First-principles data

[r²SCAN with semicore states] amorphous InGaZnO4 of low density (5.53 g/cm³), Ga atom (bonded to 4 O at 1.84 to 1.86 Å), defect-free, quenched sample 6 (remark: such values missed their lab check; a learned potential made the glass): ⁷¹Ga quadrupole coupling C_Q (eQV_zz/h) = -18.4 MHz